First-principles data

| Compound | Space group | System | Theory | Remark | Result |
|---|---|---|---|---|---|
| Si2 Ta1 | Cmcm | lattice fixed to that of ZrSi$_2$ | MS-PBEl | - | electronic density of states near the Fermi level (within about 0.2 eV) 0.441 states/eV per atom |
| S2 Se1 Te1 Zn4 | R3m | - | vdW-DF3-opt2 | - | E$_{form}$ -0.7 eV per atom |
| Au1 Sn1 Y1 | P6$_3$mc | - | MACE-MPA-0 (machine-learned potential) | without LO-TO splitting | highest phonon wavenumber at q = 0 (without LO–TO splitting) 168 cm⁻¹ |
| O6 Ti2 Zr1 | Cm | P = 10 GPa | PBEsol | - | calculated VBM–CBM gap 3.0 eV |
| Cd2SnSiAs4 | I-42m | +1.2% uniaxial strain along [100] | MACE-MPA-0 (machine-learned potential) | - | average volume per atom 27 Å³/atom |
| Al2 Ni1 Ru1 | Fm-3m | - | r2SCAN+rVV10 | - | electronic density of states near the Fermi level (within about 0.2 eV) 0.374 states/eV per atom; average electron speed at the Fermi level 4.496 10⁵ m/s; polarization-averaged intraband plasma energy 4.871 eV; orientation-averaged ρλ product 13.29 10⁻¹⁶ Ω m² |
| Ag1 Ga2 Pt2 | P-3m1 | - | PBEsol | without LO-TO splitting | highest phonon wavenumber at q = 0 (without LO–TO splitting) 212 cm⁻¹ |
| Ag1 Al5 | P2/m | - | PBEsol | - | electronic density of states near the Fermi level (within about 0.2 eV) 0.362 states/eV per atom |